Li3Ag4Fe2Cr3O16 (Cm) by r2SCAN+U (remark: the magnetic order is undecided) → FM stabilisation energy against the most favourable competing order -152 meV per magnetic atom
La2Gd2Cu2MnO10 (P21/c) by r2SCAN+U (remark: the magnetic order is undecided) → FM stabilisation energy against the most favourable competing order -50 meV per magnetic atom
CrZrV2O6 (R3) by DFT (r2SCAN) → FM stabilisation energy against the most favourable competing order -45 meV per magnetic atom
WMo2O6 (P-31m) by r2SCAN+U → FM stabilisation energy against the most favourable competing order -377.1 meV per magnetic atom
Mn2Ni8Ga3Al2Si (R-3m) by DFT (r2SCAN) (remark: the magnetic order is undecided) → FM stabilisation energy against the most favourable competing order 4 meV per magnetic atom